{"compound": "an O vacancy with added F near the interface of amorphous HfO2 on amorphous InGaZn4O7", "system": "2.7 Å into the amorphous InGaZn4O7 from interface 1", "method": "HISS", "remark": "one site in one model; shallow levels aren't counted", "q for E_VBM ≤ EF ≤ E_CBM in a-InGaZn4O7 [e]": 1}
{"compound": "missing O atom with 2 F atoms added, near the boundary of amorphous Al2O3 on amorphous InGaZn4O7", "system": "0.2 Å into the a-InGaZn4O7 from interface 2", "method": "HISS", "remark": "one site in one model; shallow levels aren't counted", "q for E_VBM ≤ EF ≤ E_CBM in a-InGaZn4O7 [e]": 0.00}